Simulation summary

[r2SCAN+rVV10] H2(ads) on clean Pd(111), coverage 0.95 per nm², reacted: split into 2 × H (on Pd), 1 H-H bond opened (remark: this method missed its lab check; other products may be lower): ΔE_ads, reactive, from the gas phase (exothermic < 0) = -1.38 eV
[r2SCAN on HSE06 geometries] o-hafnium oxide [No. 29], Sc_Hf-Si_Hf pair, charge -2, spin 1/2, about C1 symmetry, nucleus: Sc with 7 O at 2.13 to 2.35 Å, part of the defect, 3.25 Å from the atom with the most spin (remark: the electron may be partly the host's own): integrated spin magnetization in the atom's Voronoi volume = 0.009 electrons
[r2SCAN] a-InGaO (In:Ga = 3:1), O atom (bonded to 4 In at 2.19 to 2.34 Å), defect-free, quenched sample 5 (remark: such values missed their lab check; a learned potential made the glass): ¹⁷O quadrupole coupling C_Q (eQV_zz/h) = 3.52 MHz, η_Q = 0.16
[r2SCAN+rVV10] β-Si3N4(0001) (NH2: 6.0 nm⁻², NH: 6.0 nm⁻²), band of the Mo-N stretch of N bonded to Mo and Si (mixed with the Si-N stretch of N bonded to Mo and Si; twist of NH2 bonded to two Si; one mode per cell) at the reacting site before the step N-MoCl4* + NH3 → N-MoCl3(NH2)* + HCl (earlier: MoCl5 binds at N-H and loses Cl as HCl; one surface proton had also moved), 1.5 nm² cell (remark: not checked against measurements): per-cell infrared absorption intensity for light polarized normal to the surface = 170 km/mol
[HSE06//r2SCAN+rVV10] bare ZrO2(001) (monoclinic, rearranged, 2.8 O replaced per nm², 2 Cl added per O removed), 1.07 nm² cell (remark: a rebuilt layer, which a real surface needn't reach): highest occupied state of the slab's upper half relative to the vacuum level = -8.74 eV, CBM of the slab's upper half vs. vacuum = -3.58 eV
[rev-vdW-DF2] α-cristobalite SiO2(101) with 4.9 single silanols per nm², band of the antisymmetric Hf-Cl stretch of Cl bonded to Hf (one mode per cell) at the reacting site before the step O-HfCl3* + iPrOH → O-HfCl2(OiPr)* + HCl (earlier: HfCl4 binds at O-H and loses Cl as HCl), 1.6 nm² cell: average interatomic distance in the bonds that stretch = 2.373 Å
[r2SCAN] surface formed when 6.3 O atoms per nm² are added to clean Ge(100) with p(2×2) dimer buckling, recoil ejection of GeO from the surface, kick along the outward normal to the group GeO as a whole with ligands that it shared with its neighbours, which has 1 Ge-O and 1 O-Ge bonds to the surface and whose Ge is outermost, 1.28 nm² cell at 0 K (remark: on a coarse k-mesh that may miss the band edges): theoretical band gap E_g of the slab prior to recoil = 0.28 eV
[r2SCAN with a full core hole] low-density amorphous InGaZnO4 (5.53 g/cm³), O atom (neighbours Ga at 1.89 Å (which has 4 O), In at 2.06 Å (5 O), In at 2.16 Å (6 O)), defect-free, quenched sample 6, 1 eV broadening, energy scale calibrated to ZnO's measured peak (remark: not checked against measurements; a learned potential made the glass): O K-edge XANES peak height (absolute cross section, peak 1 of 2) = 1.25 Mb, σ_peak (O K-edge, 2nd of 2 peaks) = 0.90 Mb
[HSE06 on r2SCAN geometries] a-InZnO (In:Zn = 1:5), Zn atom (neighbours O at 1.92, 1.95 and 2.00 Å; H at 1.63 Å; nearest metal Zn at 2.64 Å; 1.63 Å from the defect) at interstitial H (charge -1; as H on metal; nearest metals Zn at 1.6 Å, Zn at 1.7 Å, Zn at 2.9 Å, Zn at 3.2 Å and Zn at 3.2 Å) (remark: such values missed their lab check; a learned potential made the glass; usually not the lowest form at this charge; includes a lasting rearrangement of the glass): C_Q (e²qQ/h) of ⁶⁷Zn = 13.2 MHz, η_Q = 0.85
[B3LYP-D4/C-PCM] oxidation of the Si–Ge bond in SiGe (modeled by the cluster SiH(GeH3)2-GeH3) by H2O2 combined with HCl in aqueous solution, 3 further explicit waters, etchant at 1 mol/L, its parts already together, one-step oxidation (remark: this method missed its lab check; ωB97M-V's barriers for Ge and SiGe are far above those from measured etch rates): Gibbs free energy rise ΔG (25 °C, between the two barrier-defining points of ωB97M-V) = 130.8 kJ/mol
[RPBE//rev-vdW-DF2] the reaction CH3CH2I* → CH3CHI* + H* on Ru(0001) precovered with 9.8 O per nm², 1.02 nm² cell (remark: the layer rearranges into a higher form than its reference, and a lower one may exist): E_a from the adsorbed reactant = 1.79 eV, E_a,rev (from separately adsorbed products) = 0.72 eV
[HSE06] C on Ga's site with added H near the interface of Al2O3 on GaN(0001), 5.9 Å into the GaN from interface 1, the Ga face, (0001), of GaN against Al2O3 (remark: one site in one model; the passivant doesn't stay bonded at the defect): total spin magnetization in charge state +2 = 0.00 μ_B
[r2SCAN+rVV10//rev-vdW-DF2] reaction Rh(CH2CHCHCH2)(Cp)* → Rh(Cp)* + CH2CHCHCH2* on Rh(111) precovered with 12.7 H per nm², 1.57 nm² cell (remark: the same calculation in rev-vdW-DF2 missed its lab check on clean surfaces' barriers; an adsorbate's ring lies on the surface, and has nearly left its metal; an adsorbed state may be short-lived; no saddle was found on the path; the slab's lower magnetic state isn't used): maximum energy along the proposed reaction path, relative to the adsorbed reactant = 1.81 eV
[HSE06 on r2SCAN geometries] amorphous In-Ga oxide (In:Ga = 1:2), O atom (bonded to 2 In and 2 Ga; 3.27 Å from the defect) at an O vacancy (charge +2; the missing O was bonded to 3 Ga; nearest metals Ga at 2.0 Å, Ga at 2.1 Å, Ga at 2.2 Å, In at 3.2 Å and Ga at 3.7 Å) (remark: such values missed their lab check; a learned potential made the glass; includes a lasting rearrangement of the glass): ¹⁷O quadrupole coupling C_Q (eQV_zz/h) = -3.37 MHz
[HSE06 on r2SCAN geometries] amorphous oxide with a metal composition of In:Ga:Zn = 4:2:3, Ga atom (neighbours O at 1.84 and 1.88 Å; H at 1.56 and 1.67 Å; nearest metal Zn at 2.93 Å; 1.55 Å from the defect) at an O vacancy holding two H (charge 0; as two H on metals; the missing O was bonded to 1 In, 1 Ga and 2 Zn; nearest metals Ga at 1.6 Å, Zn at 1.9 Å, In at 2.5 Å, Zn at 2.7 Å and Zn at 3.4 Å) (remark: such values missed their lab check; a learned potential made the glass): ⁷¹Ga quadrupolar coupling constant C_Q = -22.2 MHz, η_Q = 0.08
[r2SCAN+rVV10] clean W(110), reaction SiCl4 → SiCl3* + Cl* (dissociative adsorption), 1.13 nm² cell (remark: not checked against measurements): E_ads of the unreacted molecule (negative = bound) = -0.73 eV, energy of reaction from isolated reactants to product, at the best site identified = -3.55 eV
[LDA on r2SCAN+rVV10 geometries] shorted metal-ferroelectric-metal structure of Pca2_1 ZrO2(001) with Ti-terminated TiN(111) as top and bottom electrodes, 8 cation planes thick, rock-salt TiN strained to fit the film, abrupt single-domain model, polarization counted from cubic fluorite, with 1 O added for each outermost cation at its top interface, polarized toward the top interface (remark: not checked against measurements; a band edge is near the Fermi level in r2SCAN+rVV10, so carriers may spill into the film in the reference capacitor; electrons in the film probably pin an interface's barrier in the reference capacitor): Φ_n(top interface) − Φ_n(stoichiometric top interface) = 0.74 eV
[ωB97X-D3(BJ)] gaseous CoEt(CO)4⁺, doublet, cation of: tetracarbonyl(ethyl)cobalt: shortest distance from the central cobalt atom to a ligand carbon atom = 1.901 Å, maximum centre-to-ligand Co–C distance = 2.026 Å, smallest ∠(C–Co–C) = 83 deg, largest ∠C–Co–C = 171 deg
[optB88-vdW//rev-vdW-DF2] CHOH adsorbate on Ir(111) with a preadsorbed Me-amd density of 2.5 nm⁻², 1.61 nm² cell, Me-amd: N,N'-dimethylacetamidinate (remark: the same calculation in rev-vdW-DF2 missed its lab check on clean surfaces): formation energy w.r.t. CH4(g) + H2O(g) + H2(g) = 1.11 eV
[ωB97M-V//ωB97X-D3(BJ)] gaseous Rh(OH)2F4: ground-state spin multiplicity = 4
[B3LYP-D4/C-PCM with 12 explicit outer waters] uncharged aqueous species [MoO2(C2HO4)2(C2H2O4)], octahedral, singlet, ligand bound by 4 carboxyl O, protonated at carboxyl O ×4; ligand, in any protonation state: oxalate: d_av(Mo–O_carboxyl) = 2.134 Å, d_avg(Mo=O) = 1.692 Å, number of hydrogen bonds donated to outer-sphere water molecules = 3, hydrogen-bond number N_HB (donor: outer waters, acceptor: solute) = 5
[DD-RSH-CAM] Aurivillius-phase strontium bismuth tantalate [No. 36], point defect Ca_Bi (remark: this method missed its lab check): upper limit of the stable charge-state range = 1 e, lowest stable charge state = -1 e
[rev-vdW-DF2] 4H-SiC(0001), with one OH on each top Si atom, ordered monolayer of the silanetriol C11H26O4Si (O-H* + R-Si(OH)3 → O-Si(OH)2R* + H2O, R = 11-hydroxyundecyl), 4.07 molecules per nm², 1 per cell (remark: this kind of calculation missed its lab check; on the hexagonally stacked one of this polytype's two terraces; such tilts were far too large; the silanes aren't cross-linked): polar angle of the tail axis measured from the substrate normal = 44 deg
[PBEsol on r2SCAN geometries] V interstitial in a-Hf41Si11N48, relaxed from the largest voids, mean over sites (remark: not checked against measurements; a learned potential made the glass): formation energy in the V-rich limit (bulk V reference) = 0.37 eV
[r2SCAN ΔSCF on r2SCAN+rVV10 geometries] (10-10)-oriented AlN whose outermost Al atoms each carry one OH and whose outermost N atoms each carry one H, In atom (in C2H6In; bonded to 2 C, and to 2 O of the surface) of the adsorbed product of the step O-H* + InMe3 → O-InMe2* + CH4, coverage 1.08 per nm² (remark: its lab check passed, but had no case like this; the surface is metastable, as it has a lower form; its calibration, in a metal, may not carry over; the product may have lower forms): In 3d5/2 binding energy (referenced to the vacuum level of the adsorbate-free surface, calibrated to one measured line) = 449.25 eV
[ωB97M-V/SMD//B3LYP-D4] wet-etch step in which aqueous HF2⁻ breaks the Ta-O bond of the Ta2O5 cluster model TaO(OH)2-OTaO(OH)2, 1 further explicit water, etchant at 1 mol/L, a path on which the metal first binds the new group (remark: this method missed its lab check; includes the metal's uptake of water; the metal may hold too few waters; with so few waters the separated reactants lie too high, so the etchant seems too reactive; forms with a further bridge, which can be much lower, were left out): Gibbs energy ΔG of the post-reactive complex relative to the reactants at infinite separation (25 °C) = -82.5 kJ/mol
[r2SCAN+rVV10//rev-vdW-DF2] dissociation of adsorbed HI into H and I on the mixed Al/Sc-terminated (111) surface of Al3Sc at a precoverage of 6.0 I per nm², 1.16 nm² cell (remark: the same calculation in rev-vdW-DF2 missed its lab check on clean surfaces' barriers; it binds differently on the clean surface; the clean surface's value is doubtful): change in transition-state energy from the clean surface, with both energies relative to the gas = 0.32 eV
[r2SCAN+rVV10] vacuum-separated ZrO2 (-111) slab containing 6 cation layers and constructed from the monoclinic structure (space group P21/c), bare, doped with 2 Nd for Zr and 1 O vacancy per 44 Å² cell, dopants in the second cation layer (remark: not checked against measurements; includes a move of the O vacancy to the surface): average effective coordination number of Nd = 7.3, mean Nd bond distance = 2.375 Å, mean Nd Bader charge = 2.16 e, Nd–Nd nearest-neighbour separation = 3.68 Å, distance from the O vacancy to the nearest Nd atom = 4.65 Å, average change in host bond vectors far from the dopant sites = 0.07 Å
[r2SCAN+rVV10] free-standing (001) slab of polar orthorhombic (Pca21) ZrO2 with 6 cation layers, polar axis c, 1×2 cell, with 2 × (OH⁻ added on the positive face and H⁺ added on the negative face), doped with 2 La for Zr and 1 O vacancy per 53 Å² cell, dopants in the outermost cation layer at the polarization's negative face (remark: not checked against measurements; sensitive to the arrangement of H): change in vacuum-level offset upon doping (positive-polarization face minus negative-polarization face) = 0.46 eV
[r2SCAN] β-gallium oxide [No. 12], point defect Pt_Ga, charge -1, on the Ga site with 6 O at 1.94 to 2.07 Å, atom: O with 2 Ga at 1.79 to 1.86 Å, 2.7 Å from the defect: O Bader charge q (ground state) = -1.28 e, defect-induced change in the Bader charge on oxygen = 0.02 e
[PBEsol] otherwise H-terminated Si(111), band of the bend of SiH bonded to three Si (4 modes per cell) at the reacting site after the step SiHCl3(g) → SiHCl2* + Cl* (at two neighbouring top atoms (bare Si and bare Si)), 1.2 nm² cell (remark: not checked against measurements; the product may have lower forms): per-cell infrared absorption intensity for light polarized normal to the surface = 0.1 km/mol
[harmonic transition-state theory on RPBE//rev-vdW-DF2] dissociation of adsorbed Mo(CO)6 into adsorbed Mo(CO)5 and CO on the (110) surface of tetragonal MoSi2, Mo/Si-terminated (remark: DFT didn't follow the whole path; the saddle is mainly another motion than the bond's breaking; the reactant is unbound in this method, so this means little): base-10 logarithm of the forward reaction rate constant in s⁻¹ at 200 °C = 9.3, base-10 logarithm of the forward reaction rate constant in s⁻¹ at 300 °C = 9.8, base-10 logarithm of the forward reaction rate constant in s⁻¹ at 400 °C = 10.2